DFT results

Zn6S5Se (P31m) by GGA-PBEsol => atomic volume 19.7 Å³ per atom
orthorhombic Pd2CaAsP3 (No. 44), biaxially strained by +2.4% in the (001) plane by HSE06 hybrid DFT => atomic volume 20.4 Å³ per atom